{"formula": "YAgS2", "sg": "P2/m", "case": "(100) surface, 19.4 Å film", "xc": "HISS", "ionization energy [eV]": 5.8}